Relaxed structures from a DFT study of these cases:
- a 2-atom Co cluster on bare wurtzite ZnO(10-10)
- a single Co adatom on bare wurtzite ZnO(10-10)
- a 3-atom Co cluster on bare wurtzite ZnO(10-10)
- a 4-atom Co cluster on bare wurtzite ZnO(10-10)
- a 5-atom Co cluster on bare wurtzite ZnO(10-10)
- a 6-atom Co cluster on bare wurtzite ZnO(10-10)

They can include metastable forms and reference structures, such as a clean host or a free molecule. Learned potentials proposed many of the starting structures, and made any amorphous part.

A slab (CoO64Zn64, net moment 3 μB), relaxed in r2SCAN+rVV10 with the first 64 atoms held:
129
Lattice="12.9027 0 0 0 10.3924 0 0 0 27.8" pbc="T T F"
O 1.607 1.972 2
O 4.833 1.972 2
O 8.059 1.972 2
O 11.284 1.972 2
O 1.607 7.168 2
O 4.833 7.168 2
O 8.059 7.168 2
O 11.284 7.168 2
Zn 1.607 0.163 2.344
Zn 4.833 0.163 2.344
Zn 8.059 0.163 2.344
Zn 11.284 0.163 2.344
Zn 1.607 5.359 2.344
Zn 4.833 5.359 2.344
Zn 8.059 5.359 2.344
Zn 11.284 5.359 2.344
Zn 3.22 2.578 2.815
Zn 6.446 2.578 2.815
Zn 9.671 2.578 2.815
Zn 12.897 2.578 2.815
Zn 3.22 7.774 2.815
Zn 6.446 7.774 2.815
Zn 9.671 7.774 2.815
Zn 12.897 7.774 2.815
O 3.22 4.541 2.964
O 6.446 4.541 2.964
O 9.671 4.541 2.964
O 12.897 4.541 2.964
O 3.22 9.737 2.964
O 6.446 9.737 2.964
O 9.671 9.737 2.964
O 12.897 9.737 2.964
O 3.22 1.941 4.765
O 6.446 1.941 4.765
O 9.671 1.941 4.765
O 12.897 1.941 4.765
O 3.22 7.137 4.765
O 6.446 7.137 4.765
O 9.671 7.137 4.765
O 12.897 7.137 4.765
Zn 3.22 5.179 4.878
Zn 6.446 5.179 4.878
Zn 9.671 5.179 4.878
Zn 12.897 5.179 4.878
Zn 3.22 10.376 4.878
Zn 6.446 10.376 4.878
Zn 9.671 10.376 4.878
Zn 12.897 10.376 4.878
Zn 1.607 2.556 5.675
Zn 4.833 2.556 5.675
Zn 8.059 2.556 5.675
Zn 11.284 2.556 5.675
Zn 1.607 7.752 5.675
Zn 4.833 7.752 5.675
Zn 8.059 7.752 5.675
Zn 11.284 7.752 5.675
O 1.607 4.53 5.758
O 4.833 4.53 5.758
O 8.059 4.53 5.758
O 11.284 4.53 5.758
O 1.607 9.726 5.758
O 4.833 9.726 5.758
O 8.059 9.726 5.758
O 11.284 9.726 5.758
O 4.807 7.127 7.541
O 8.084 7.128 7.542
O 1.611 1.922 7.564
O 4.82 1.937 7.559
O 8.072 1.937 7.559
O 11.281 1.922 7.564
Zn 1.61 5.165 7.641
Zn 4.82 5.16 7.637
Zn 8.072 5.161 7.637
Zn 11.281 5.165 7.642
O 1.624 7.144 7.584
O 11.267 7.144 7.584
Zn 4.79 10.362 7.609
Zn 8.102 10.362 7.609
Zn 1.614 10.335 7.658
Zn 11.277 10.336 7.658
Zn 6.446 2.606 8.396
Zn 12.897 2.574 8.441
Zn 6.445 7.75 8.396
O 6.446 9.722 8.429
Zn 3.213 2.581 8.459
Zn 9.679 2.581 8.459
O 6.446 4.543 8.519
O 12.897 4.536 8.544
Zn 3.246 7.771 8.503
Zn 9.646 7.771 8.504
Zn 12.897 7.772 8.454
O 3.216 4.541 8.566
O 9.675 4.542 8.567
O 3.235 9.738 8.602
O 9.657 9.738 8.602
O 12.897 9.734 8.572
Zn 6.448 0.023 10.221
O 6.445 7.109 10.228
O 6.446 1.962 10.312
O 3.235 1.906 10.375
O 9.657 1.907 10.375
O 12.897 1.93 10.362
O 12.897 7.139 10.38
O 3.285 7.177 10.434
O 9.608 7.178 10.435
Zn 3.231 5.196 10.509
Zn 6.446 5.17 10.46
Zn 9.661 5.198 10.51
Zn 12.897 5.165 10.491
Zn 3.261 10.332 10.55
Zn 12.897 10.355 10.524
Zn 9.63 10.333 10.551
Zn 1.617 2.748 10.966
Zn 11.275 2.748 10.966
Zn 4.834 2.765 10.973
Zn 8.057 2.766 10.973
Zn 1.62 7.934 11.002
Zn 11.272 7.936 11.002
Zn 4.932 7.806 11.236
Zn 7.958 7.814 11.228
O 1.614 4.562 11.296
O 4.844 4.57 11.315
O 8.048 4.571 11.316
O 11.278 4.562 11.296
O 1.626 9.754 11.335
O 11.266 9.755 11.336
O 4.964 9.787 11.37
O 7.927 9.787 11.371
Co 6.434 9.279 12.624

A slab (CoO64Zn64, net moment 3 μB), relaxed in r2SCAN+rVV10 with the first 64 atoms held:
129
Lattice="12.9027 0 0 0 10.3924 0 0 0 27.8" pbc="T T F"
O 1.607 1.972 2
O 4.833 1.972 2
O 8.059 1.972 2
O 11.284 1.972 2
O 1.607 7.168 2
O 4.833 7.168 2
O 8.059 7.168 2
O 11.284 7.168 2
Zn 1.607 0.163 2.344
Zn 4.833 0.163 2.344
Zn 8.059 0.163 2.344
Zn 11.284 0.163 2.344
Zn 1.607 5.359 2.344
Zn 4.833 5.359 2.344
Zn 8.059 5.359 2.344
Zn 11.284 5.359 2.344
Zn 3.22 2.578 2.815
Zn 6.446 2.578 2.815
Zn 9.671 2.578 2.815
Zn 12.897 2.578 2.815
Zn 3.22 7.774 2.815
Zn 6.446 7.774 2.815
Zn 9.671 7.774 2.815
Zn 12.897 7.774 2.815
O 3.22 4.541 2.964
O 6.446 4.541 2.964
O 9.671 4.541 2.964
O 12.897 4.541 2.964
O 3.22 9.737 2.964
O 6.446 9.737 2.964
O 9.671 9.737 2.964
O 12.897 9.737 2.964
O 3.22 1.941 4.765
O 6.446 1.941 4.765
O 9.671 1.941 4.765
O 12.897 1.941 4.765
O 3.22 7.137 4.765
O 6.446 7.137 4.765
O 9.671 7.137 4.765
O 12.897 7.137 4.765
Zn 3.22 5.179 4.878
Zn 6.446 5.179 4.878
Zn 9.671 5.179 4.878
Zn 12.897 5.179 4.878
Zn 3.22 10.376 4.878
Zn 6.446 10.376 4.878
Zn 9.671 10.376 4.878
Zn 12.897 10.376 4.878
Zn 1.607 2.556 5.675
Zn 4.833 2.556 5.675
Zn 8.059 2.556 5.675
Zn 11.284 2.556 5.675
Zn 1.607 7.752 5.675
Zn 4.833 7.752 5.675
Zn 8.059 7.752 5.675
Zn 11.284 7.752 5.675
O 1.607 4.53 5.758
O 4.833 4.53 5.758
O 8.059 4.53 5.758
O 11.284 4.53 5.758
O 1.607 9.726 5.758
O 4.833 9.726 5.758
O 8.059 9.726 5.758
O 11.284 9.726 5.758
O 1.607 1.929 7.545
O 4.814 1.936 7.563
O 8.059 1.932 7.565
O 11.303 1.936 7.563
Zn 8.059 5.149 7.643
Zn 1.607 5.156 7.635
Zn 4.843 5.151 7.639
Zn 11.274 5.151 7.639
O 1.607 7.135 7.56
O 4.839 7.13 7.559
O 8.059 7.127 7.56
O 11.277 7.13 7.559
Zn 1.607 10.36 7.628
Zn 4.827 10.36 7.638
Zn 8.059 10.351 7.648
Zn 11.29 10.36 7.638
Zn 6.434 2.568 8.446
Zn 9.684 2.568 8.446
Zn 3.225 7.753 8.441
Zn 6.449 7.782 8.44
Zn 9.668 7.782 8.44
Zn 12.891 7.753 8.441
Zn 0.026 2.6 8.471
Zn 3.189 2.6 8.471
O 3.224 4.559 8.535
O 12.893 4.559 8.535
O 6.449 4.529 8.551
O 9.668 4.529 8.551
O 0.007 9.717 8.56
O 3.207 9.717 8.56
O 6.437 9.74 8.562
O 9.68 9.74 8.562
O 0.014 1.961 10.339
O 3.2 1.961 10.339
Zn 3.271 0.024 10.431
Zn 12.846 0.024 10.431
O 6.435 1.937 10.366
O 9.682 1.937 10.366
O 3.223 7.114 10.362
O 6.451 7.132 10.351
O 9.666 7.132 10.351
O 12.894 7.114 10.362
Zn 0.016 5.111 10.494
Zn 3.198 5.111 10.494
Zn 6.447 5.162 10.497
Zn 9.67 5.163 10.497
Zn 6.435 10.369 10.518
Zn 9.682 10.369 10.518
Zn 8.059 2.749 10.97
Zn 4.807 2.758 10.981
Zn 11.31 2.758 10.981
Zn 1.607 7.862 10.977
Zn 4.838 7.929 10.977
Zn 11.278 7.928 10.977
Zn 8.058 7.954 10.973
O 1.607 4.492 11.298
O 4.835 4.573 11.316
O 8.059 4.56 11.316
O 11.282 4.574 11.317
O 4.809 9.741 11.329
O 11.308 9.74 11.329
O 8.059 9.762 11.321
Zn 1.607 2.616 11.447
O 1.607 9.714 11.366
Co 1.605 0.547 12.783

A slab (CoO64Zn64, net moment 3 μB), relaxed in r2SCAN+rVV10 with the first 64 atoms held:
129
Lattice="12.9027 0 0 0 10.3924 0 0 0 27.8" pbc="T T F"
O 1.607 1.972 2
O 4.833 1.972 2
O 8.059 1.972 2
O 11.284 1.972 2
O 1.607 7.168 2
O 4.833 7.168 2
O 8.059 7.168 2
O 11.284 7.168 2
Zn 1.607 0.163 2.344
Zn 4.833 0.163 2.344
Zn 8.059 0.163 2.344
Zn 11.284 0.163 2.344
Zn 1.607 5.359 2.344
Zn 4.833 5.359 2.344
Zn 8.059 5.359 2.344
Zn 11.284 5.359 2.344
Zn 3.22 2.578 2.815
Zn 6.446 2.578 2.815
Zn 9.671 2.578 2.815
Zn 12.897 2.578 2.815
Zn 3.22 7.774 2.815
Zn 6.446 7.774 2.815
Zn 9.671 7.774 2.815
Zn 12.897 7.774 2.815
O 3.22 4.541 2.964
O 6.446 4.541 2.964
O 9.671 4.541 2.964
O 12.897 4.541 2.964
O 3.22 9.737 2.964
O 6.446 9.737 2.964
O 9.671 9.737 2.964
O 12.897 9.737 2.964
O 3.22 1.941 4.765
O 6.446 1.941 4.765
O 9.671 1.941 4.765
O 12.897 1.941 4.765
O 3.22 7.137 4.765
O 6.446 7.137 4.765
O 9.671 7.137 4.765
O 12.897 7.137 4.765
Zn 3.22 5.179 4.878
Zn 6.446 5.179 4.878
Zn 9.671 5.179 4.878
Zn 12.897 5.179 4.878
Zn 3.22 10.376 4.878
Zn 6.446 10.376 4.878
Zn 9.671 10.376 4.878
Zn 12.897 10.376 4.878
Zn 1.607 2.556 5.675
Zn 4.833 2.556 5.675
Zn 8.059 2.556 5.675
Zn 11.284 2.556 5.675
Zn 1.607 7.752 5.675
Zn 4.833 7.752 5.675
Zn 8.059 7.752 5.675
Zn 11.284 7.752 5.675
O 1.607 4.53 5.758
O 4.833 4.53 5.758
O 8.059 4.53 5.758
O 11.284 4.53 5.758
O 1.607 9.726 5.758
O 4.833 9.726 5.758
O 8.059 9.726 5.758
O 11.284 9.726 5.758
O 1.58 7.127 7.541
O 4.856 7.129 7.543
O 1.594 1.937 7.56
O 4.847 1.937 7.56
O 8.055 1.923 7.564
O 11.288 1.922 7.564
Zn 1.595 5.16 7.637
Zn 4.845 5.162 7.637
Zn 8.054 5.165 7.642
Zn 11.287 5.166 7.641
O 8.041 7.144 7.584
O 11.302 7.145 7.585
Zn 1.565 10.362 7.61
Zn 4.879 10.362 7.609
Zn 8.051 10.336 7.659
Zn 11.29 10.336 7.657
Zn 3.221 2.605 8.396
Zn 9.671 2.575 8.44
Zn 3.215 7.753 8.394
O 3.222 9.724 8.432
Zn 6.454 2.583 8.459
Zn 12.889 2.582 8.458
O 3.22 4.542 8.52
O 9.671 4.537 8.544
Zn 0.021 7.771 8.506
Zn 6.419 7.772 8.502
Zn 9.671 7.775 8.452
O 6.448 4.543 8.569
O 12.893 4.541 8.567
O 0.008 9.738 8.602
O 6.433 9.738 8.606
O 9.671 9.735 8.571
Zn 3.239 0.027 10.222
O 3.213 7.111 10.228
O 3.222 1.966 10.313
O 0.009 1.911 10.374
O 6.433 1.913 10.374
O 9.671 1.935 10.361
O 9.668 7.143 10.377
O 0.054 7.179 10.435
O 6.378 7.182 10.434
Zn 0.001 5.197 10.509
Zn 3.222 5.173 10.46
Zn 6.433 5.204 10.514
Zn 9.67 5.17 10.492
Zn 0.029 10.336 10.545
Zn 9.671 10.36 10.525
Zn 6.405 10.338 10.557
Zn 1.609 2.769 10.97
Zn 4.835 2.77 10.972
Zn 8.05 2.754 10.966
Zn 11.294 2.751 10.966
Zn 8.042 7.941 10.999
Zn 11.293 7.938 11.002
Zn 4.722 7.84 11.201
O 1.617 4.575 11.315
O 4.821 4.574 11.321
O 8.051 4.567 11.3
O 11.288 4.564 11.3
Zn 1.697 7.774 11.266
O 8.042 9.759 11.339
O 11.302 9.757 11.337
O 1.734 9.792 11.357
O 4.709 9.79 11.38
Co 3.13 9.288 12.606

A slab (CoO64Zn64, net moment 3 μB), relaxed in PBEsol with the first 64 atoms held:
129
Lattice="12.9027 0 0 0 10.3924 0 0 0 27.8" pbc="T T F"
O 1.607 1.972 2
O 4.833 1.972 2
O 8.059 1.972 2
O 11.284 1.972 2
O 1.607 7.168 2
O 4.833 7.168 2
O 8.059 7.168 2
O 11.284 7.168 2
Zn 1.607 0.163 2.344
Zn 4.833 0.163 2.344
Zn 8.059 0.163 2.344
Zn 11.284 0.163 2.344
Zn 1.607 5.359 2.344
Zn 4.833 5.359 2.344
Zn 8.059 5.359 2.344
Zn 11.284 5.359 2.344
Zn 3.22 2.578 2.815
Zn 6.446 2.578 2.815
Zn 9.671 2.578 2.815
Zn 12.897 2.578 2.815
Zn 3.22 7.774 2.815
Zn 6.446 7.774 2.815
Zn 9.671 7.774 2.815
Zn 12.897 7.774 2.815
O 3.22 4.541 2.964
O 6.446 4.541 2.964
O 9.671 4.541 2.964
O 12.897 4.541 2.964
O 3.22 9.737 2.964
O 6.446 9.737 2.964
O 9.671 9.737 2.964
O 12.897 9.737 2.964
O 3.22 1.941 4.765
O 6.446 1.941 4.765
O 9.671 1.941 4.765
O 12.897 1.941 4.765
O 3.22 7.137 4.765
O 6.446 7.137 4.765
O 9.671 7.137 4.765
O 12.897 7.137 4.765
Zn 3.22 5.179 4.878
Zn 6.446 5.179 4.878
Zn 9.671 5.179 4.878
Zn 12.897 5.179 4.878
Zn 3.22 10.376 4.878
Zn 6.446 10.376 4.878
Zn 9.671 10.376 4.878
Zn 12.897 10.376 4.878
Zn 1.607 2.556 5.675
Zn 4.833 2.556 5.675
Zn 8.059 2.556 5.675
Zn 11.284 2.556 5.675
Zn 1.607 7.752 5.675
Zn 4.833 7.752 5.675
Zn 8.059 7.752 5.675
Zn 11.284 7.752 5.675
O 1.607 4.53 5.758
O 4.833 4.53 5.758
O 8.059 4.53 5.758
O 11.284 4.53 5.758
O 1.607 9.726 5.758
O 4.833 9.726 5.758
O 8.059 9.726 5.758
O 11.284 9.726 5.758
O 1.607 1.931 7.551
O 4.816 1.935 7.566
O 8.059 1.931 7.569
O 11.3 1.935 7.566
Zn 4.842 5.15 7.643
Zn 8.059 5.147 7.647
Zn 11.274 5.15 7.643
Zn 1.607 5.156 7.639
O 1.607 7.136 7.566
O 4.839 7.131 7.564
O 8.059 7.127 7.564
O 11.278 7.131 7.564
Zn 1.607 10.36 7.634
Zn 4.829 10.358 7.643
Zn 11.288 10.358 7.643
Zn 8.059 10.349 7.652
Zn 6.45 7.781 8.448
Zn 9.667 7.781 8.449
Zn 0.022 2.602 8.474
Zn 3.192 2.602 8.474
Zn 6.435 2.569 8.454
Zn 9.682 2.569 8.454
O 3.223 4.562 8.549
O 12.894 4.562 8.549
Zn 3.226 7.755 8.45
Zn 12.891 7.755 8.45
O 6.448 4.532 8.564
O 9.669 4.532 8.564
O 0.007 9.721 8.576
O 3.207 9.721 8.576
O 6.438 9.741 8.575
O 9.679 9.741 8.575
O 0.007 1.963 10.348
O 3.208 1.963 10.348
Zn 3.286 0.028 10.449
Zn 12.831 0.028 10.449
O 6.438 1.935 10.379
O 9.679 1.935 10.379
O 3.226 7.111 10.378
O 6.453 7.129 10.364
O 9.664 7.129 10.364
O 12.891 7.112 10.378
Zn 0.016 5.108 10.514
Zn 3.199 5.108 10.514
Zn 6.448 5.162 10.516
Zn 9.669 5.162 10.516
Zn 6.439 10.368 10.537
Zn 9.678 10.368 10.537
Zn 4.814 2.776 10.974
Zn 8.059 2.765 10.966
Zn 11.303 2.776 10.974
Zn 1.607 7.866 10.972
Zn 4.842 7.942 10.975
Zn 11.274 7.942 10.975
Zn 8.058 7.968 10.969
O 1.607 4.495 11.328
O 4.835 4.584 11.347
O 8.058 4.568 11.347
O 11.281 4.584 11.347
Zn 1.607 2.619 11.429
O 1.607 9.716 11.385
O 4.815 9.745 11.363
O 11.302 9.745 11.363
O 8.058 9.769 11.355
Co 1.607 0.557 12.744

A slab (CoO64Zn64, net moment 3 μB), relaxed in rev-vdW-DF2 with the first 64 atoms held:
129
Lattice="12.9027 0 0 0 10.3924 0 0 0 27.8" pbc="T T F"
O 1.607 1.972 2
O 4.833 1.972 2
O 8.059 1.972 2
O 11.284 1.972 2
O 1.607 7.168 2
O 4.833 7.168 2
O 8.059 7.168 2
O 11.284 7.168 2
Zn 1.607 0.163 2.344
Zn 4.833 0.163 2.344
Zn 8.059 0.163 2.344
Zn 11.284 0.163 2.344
Zn 1.607 5.359 2.344
Zn 4.833 5.359 2.344
Zn 8.059 5.359 2.344
Zn 11.284 5.359 2.344
Zn 3.22 2.578 2.815
Zn 6.446 2.578 2.815
Zn 9.671 2.578 2.815
Zn 12.897 2.578 2.815
Zn 3.22 7.774 2.815
Zn 6.446 7.774 2.815
Zn 9.671 7.774 2.815
Zn 12.897 7.774 2.815
O 3.22 4.541 2.964
O 6.446 4.541 2.964
O 9.671 4.541 2.964
O 12.897 4.541 2.964
O 3.22 9.737 2.964
O 6.446 9.737 2.964
O 9.671 9.737 2.964
O 12.897 9.737 2.964
O 3.22 1.941 4.765
O 6.446 1.941 4.765
O 9.671 1.941 4.765
O 12.897 1.941 4.765
O 3.22 7.137 4.765
O 6.446 7.137 4.765
O 9.671 7.137 4.765
O 12.897 7.137 4.765
Zn 3.22 5.179 4.878
Zn 6.446 5.179 4.878
Zn 9.671 5.179 4.878
Zn 12.897 5.179 4.878
Zn 3.22 10.376 4.878
Zn 6.446 10.376 4.878
Zn 9.671 10.376 4.878
Zn 12.897 10.376 4.878
Zn 1.607 2.556 5.675
Zn 4.833 2.556 5.675
Zn 8.059 2.556 5.675
Zn 11.284 2.556 5.675
Zn 1.607 7.752 5.675
Zn 4.833 7.752 5.675
Zn 8.059 7.752 5.675
Zn 11.284 7.752 5.675
O 1.607 4.53 5.758
O 4.833 4.53 5.758
O 8.059 4.53 5.758
O 11.284 4.53 5.758
O 1.607 9.726 5.758
O 4.833 9.726 5.758
O 8.059 9.726 5.758
O 11.284 9.726 5.758
O 1.607 1.933 7.574
O 4.815 1.938 7.59
O 8.059 1.933 7.591
O 11.302 1.938 7.59
O 1.607 7.136 7.585
O 4.839 7.132 7.586
O 8.059 7.13 7.586
O 11.278 7.132 7.586
Zn 1.607 5.145 7.662
Zn 4.842 5.14 7.667
Zn 8.059 5.139 7.672
Zn 11.275 5.14 7.668
Zn 8.059 10.341 7.678
Zn 1.607 10.352 7.655
Zn 4.832 10.35 7.666
Zn 11.285 10.35 7.666
Zn 0.023 2.586 8.539
Zn 3.192 2.586 8.539
Zn 6.435 2.557 8.513
Zn 9.682 2.557 8.513
Zn 3.225 7.739 8.507
Zn 12.892 7.739 8.507
Zn 6.449 7.769 8.508
Zn 9.668 7.769 8.508
O 6.448 4.533 8.622
O 9.669 4.533 8.623
O 3.223 4.561 8.609
O 12.894 4.561 8.609
O 0.006 9.719 8.625
O 3.208 9.719 8.625
O 6.438 9.742 8.636
O 9.679 9.742 8.636
O 0.017 1.957 10.433
O 3.197 1.957 10.433
O 6.45 7.128 10.44
O 9.667 7.128 10.44
Zn 3.283 0.01 10.51
Zn 12.834 0.01 10.51
O 6.436 1.933 10.455
O 9.681 1.933 10.455
O 3.222 7.114 10.452
O 12.895 7.114 10.452
Zn 0.016 5.098 10.589
Zn 3.198 5.098 10.589
Zn 6.446 5.149 10.592
Zn 9.67 5.149 10.592
Zn 6.438 10.355 10.617
Zn 9.679 10.355 10.617
Zn 4.808 2.75 11.12
Zn 8.058 2.741 11.115
Zn 11.309 2.75 11.12
Zn 1.607 7.849 11.124
Zn 4.84 7.918 11.123
Zn 8.058 7.94 11.119
Zn 11.277 7.918 11.123
O 1.607 4.5 11.447
O 4.834 4.577 11.461
O 8.058 4.565 11.462
O 11.283 4.577 11.461
O 1.607 9.725 11.506
O 4.807 9.744 11.475
O 11.31 9.744 11.475
O 8.058 9.761 11.473
Zn 1.607 2.611 11.57
Co 1.608 0.529 12.931

A slab (Co2O64Zn64, net moment 4 μB), relaxed in r2SCAN+rVV10 with the first 64 atoms held:
130
Lattice="12.9027 0 0 0 10.3924 0 0 0 27.8" pbc="T T F"
O 1.607 1.972 2
O 4.833 1.972 2
O 8.059 1.972 2
O 11.284 1.972 2
O 1.607 7.168 2
O 4.833 7.168 2
O 8.059 7.168 2
O 11.284 7.168 2
Zn 1.607 0.163 2.344
Zn 4.833 0.163 2.344
Zn 8.059 0.163 2.344
Zn 11.284 0.163 2.344
Zn 1.607 5.359 2.344
Zn 4.833 5.359 2.344
Zn 8.059 5.359 2.344
Zn 11.284 5.359 2.344
Zn 3.22 2.578 2.815
Zn 6.446 2.578 2.815
Zn 9.671 2.578 2.815
Zn 12.897 2.578 2.815
Zn 3.22 7.774 2.815
Zn 6.446 7.774 2.815
Zn 9.671 7.774 2.815
Zn 12.897 7.774 2.815
O 3.22 4.541 2.964
O 6.446 4.541 2.964
O 9.671 4.541 2.964
O 12.897 4.541 2.964
O 3.22 9.737 2.964
O 6.446 9.737 2.964
O 9.671 9.737 2.964
O 12.897 9.737 2.964
O 3.22 1.941 4.765
O 6.446 1.941 4.765
O 9.671 1.941 4.765
O 12.897 1.941 4.765
O 3.22 7.137 4.765
O 6.446 7.137 4.765
O 9.671 7.137 4.765
O 12.897 7.137 4.765
Zn 3.22 5.179 4.878
Zn 6.446 5.179 4.878
Zn 9.671 5.179 4.878
Zn 12.897 5.179 4.878
Zn 3.22 10.376 4.878
Zn 6.446 10.376 4.878
Zn 9.671 10.376 4.878
Zn 12.897 10.376 4.878
Zn 1.607 2.556 5.675
Zn 4.833 2.556 5.675
Zn 8.059 2.556 5.675
Zn 11.284 2.556 5.675
Zn 1.607 7.752 5.675
Zn 4.833 7.752 5.675
Zn 8.059 7.752 5.675
Zn 11.284 7.752 5.675
O 1.607 4.53 5.758
O 4.833 4.53 5.758
O 8.059 4.53 5.758
O 11.284 4.53 5.758
O 1.607 9.726 5.758
O 4.833 9.726 5.758
O 8.059 9.726 5.758
O 11.284 9.726 5.758
O 1.587 1.929 7.532
O 4.861 1.94 7.532
O 8.05 1.935 7.571
O 11.31 1.936 7.579
Zn 1.561 5.16 7.621
Zn 4.88 5.165 7.619
O 1.582 7.128 7.558
O 4.86 7.131 7.555
O 8.044 7.129 7.577
O 11.289 7.119 7.572
Zn 1.575 10.358 7.619
Zn 4.859 10.37 7.619
Zn 8.053 5.146 7.662
Zn 11.299 5.134 7.665
Zn 8.036 10.349 7.658
Zn 11.292 10.35 7.655
Zn 3.219 2.636 8.351
Zn 9.679 2.558 8.448
Zn 3.223 7.714 8.413
Zn 9.67 7.779 8.44
O 3.222 9.668 8.43
Zn 0.029 2.575 8.503
Zn 6.432 2.596 8.473
O 3.222 4.596 8.477
Zn 6.441 7.772 8.49
Zn 12.892 7.759 8.481
O 0.01 4.539 8.619
O 9.672 4.523 8.564
O 6.436 4.56 8.618
O 0.003 9.723 8.597
O 6.421 9.737 8.616
O 9.664 9.739 8.559
O 3.239 1.923 10.125
Zn 3.185 10.383 10.228
O 9.683 1.938 10.381
O 0.031 1.952 10.407
O 6.467 1.967 10.366
Zn 3.22 5.181 10.351
O 0.046 7.095 10.407
O 9.666 7.136 10.358
O 3.235 7.17 10.36
O 6.363 7.154 10.429
Zn 9.685 5.168 10.51
Zn 0.008 10.38 10.547
Zn 9.657 10.354 10.522
Zn 6.408 0.013 10.561
Zn 0.111 5.099 10.601
Zn 6.351 5.157 10.59
Zn 8.076 2.791 10.977
Zn 11.304 2.756 10.989
Zn 8.039 7.918 10.978
Zn 11.306 7.906 10.974
Zn 1.621 7.993 11.001
Zn 4.794 8.069 11.041
Zn 4.841 2.549 11.21
Zn 1.671 2.473 11.3
O 8.035 4.607 11.318
O 11.317 4.576 11.322
O 8.025 9.736 11.318
O 11.29 9.724 11.307
O 1.757 4.478 11.425
O 4.711 4.518 11.414
O 1.692 9.819 11.357
O 4.703 9.906 11.43
Co 3.384 1.104 12.542
Co 3.264 3.607 12.661

A slab (Co2O64Zn64, net moment 4 μB), relaxed in r2SCAN+rVV10 with the first 64 atoms held:
130
Lattice="12.9027 0 0 0 10.3924 0 0 0 27.8" pbc="T T F"
O 1.607 1.972 2
O 4.833 1.972 2
O 8.059 1.972 2
O 11.284 1.972 2
O 1.607 7.168 2
O 4.833 7.168 2
O 8.059 7.168 2
O 11.284 7.168 2
Zn 1.607 0.163 2.344
Zn 4.833 0.163 2.344
Zn 8.059 0.163 2.344
Zn 11.284 0.163 2.344
Zn 1.607 5.359 2.344
Zn 4.833 5.359 2.344
Zn 8.059 5.359 2.344
Zn 11.284 5.359 2.344
Zn 3.22 2.578 2.815
Zn 6.446 2.578 2.815
Zn 9.671 2.578 2.815
Zn 12.897 2.578 2.815
Zn 3.22 7.774 2.815
Zn 6.446 7.774 2.815
Zn 9.671 7.774 2.815
Zn 12.897 7.774 2.815
O 3.22 4.541 2.964
O 6.446 4.541 2.964
O 9.671 4.541 2.964
O 12.897 4.541 2.964
O 3.22 9.737 2.964
O 6.446 9.737 2.964
O 9.671 9.737 2.964
O 12.897 9.737 2.964
O 3.22 1.941 4.765
O 6.446 1.941 4.765
O 9.671 1.941 4.765
O 12.897 1.941 4.765
O 3.22 7.137 4.765
O 6.446 7.137 4.765
O 9.671 7.137 4.765
O 12.897 7.137 4.765
Zn 3.22 5.179 4.878
Zn 6.446 5.179 4.878
Zn 9.671 5.179 4.878
Zn 12.897 5.179 4.878
Zn 3.22 10.376 4.878
Zn 6.446 10.376 4.878
Zn 9.671 10.376 4.878
Zn 12.897 10.376 4.878
Zn 1.607 2.556 5.675
Zn 4.833 2.556 5.675
Zn 8.059 2.556 5.675
Zn 11.284 2.556 5.675
Zn 1.607 7.752 5.675
Zn 4.833 7.752 5.675
Zn 8.059 7.752 5.675
Zn 11.284 7.752 5.675
O 1.607 4.53 5.758
O 4.833 4.53 5.758
O 8.059 4.53 5.758
O 11.284 4.53 5.758
O 1.607 9.726 5.758
O 4.833 9.726 5.758
O 8.059 9.726 5.758
O 11.284 9.726 5.758
O 8.034 1.928 7.533
O 11.309 1.929 7.533
O 1.586 1.946 7.583
O 4.854 1.946 7.583
Zn 8.011 5.168 7.609
Zn 11.332 5.168 7.609
O 1.603 7.116 7.565
O 4.837 7.116 7.565
O 8.042 7.136 7.558
O 11.3 7.136 7.558
Zn 1.599 10.36 7.646
Zn 4.841 10.36 7.646
Zn 8.048 10.358 7.637
Zn 11.295 10.358 7.637
Zn 1.599 5.135 7.661
Zn 4.841 5.135 7.661
Zn 3.22 2.567 8.45
Zn 9.671 2.58 8.384
O 9.671 4.548 8.418
Zn 3.22 7.771 8.438
Zn 9.671 7.785 8.399
Zn 6.482 2.574 8.507
Zn 12.861 2.574 8.507
Zn 0.002 7.772 8.462
Zn 6.438 7.772 8.462
O 3.22 9.733 8.544
O 9.671 9.725 8.518
O 3.22 4.529 8.568
O 6.46 4.541 8.603
O 12.883 4.541 8.603
O 6.448 9.732 8.575
O 12.895 9.732 8.576
O 9.672 1.946 10.188
Zn 9.671 5.184 10.237
O 9.671 7.143 10.314
Zn 9.672 0.018 10.426
O 3.22 1.935 10.378
O 6.501 1.973 10.423
O 12.843 1.973 10.423
O 3.22 7.124 10.356
O 6.476 7.095 10.379
O 12.867 7.096 10.379
Zn 3.22 5.155 10.519
Zn 3.22 10.353 10.498
Zn 6.461 10.39 10.522
Zn 12.882 10.39 10.522
Zn 6.515 5.116 10.562
Zn 12.828 5.117 10.562
Zn 1.595 2.743 10.988
Zn 4.846 2.743 10.989
Zn 1.591 7.927 10.959
Zn 4.849 7.926 10.959
Zn 8.07 7.973 10.959
Zn 11.272 7.974 10.96
Zn 8.135 2.527 11.331
Zn 11.209 2.528 11.33
O 1.584 4.561 11.327
O 4.856 4.561 11.327
O 1.597 9.74 11.299
O 4.843 9.74 11.298
O 8.091 9.777 11.334
O 11.252 9.777 11.335
O 8.198 4.552 11.366
O 11.144 4.552 11.365
Co 9.671 3.975 12.625
Co 9.672 1.795 13.171
